DFT results

When the Zr-Pb compound ZrPb₂ (P6₂22) is calculated with HSE06, the density ρ is 11.33 g/cc and the ΔE vs. competing phases is 80 meV per atom.
When titanium molybdenum gallium germanide (TiMoGa₂Ge₂) (F222) is calculated with r²SCAN, the V/N is 15 Å³ per atom.
When lithium vanadium oxide (Li₃VO₄) (I4̄2m) is calculated with PBEsol, the magnetic moment is 0.0 μ_B/atom.
When a (101)-oriented surface of manganese nickel germanide (Mn₃NiGe₃) (Pnma) (slab: large) is calculated with RPBE, the RPBE adsorption energy of H is -0.55 eV, the RPBE adsorption energy of S is -1.64 eV and the RPBE adsorption energy of H relative to that of S is 1.10 eV.
When FeCoP (Pnma) is calculated with r²SCAN, the modulus of rigidity is 107 GPa and the Young's modulus E is 270 GPa.
We ran r2SCAN0 on rock-salt BaO (Fm3̄m) and found that its magnetic moment is 0.0 μ_B/atom.
When lanthanum tungsten oxide (La₆WO₁₂) (R3̄) is calculated with HSE06, the theoretical E_gap is 4.7 eV.
When lithium aluminum vanadium oxide (LiAl₂V₃O₈) (R3̄m) is calculated with r²SCAN, the highest magnetic moment on any atom is 1.46 μ_B, the magnetization is 0.00 T and the FM stabilisation energy against the most favourable competing order is -114 meV per magnetic atom.